Calculated properties

RPBE+D3 predicts that ordered Cd0.5Zn0.5GeO3 [R3, No. 146] has a calculated VBM–CBM gap of 1.69 eV.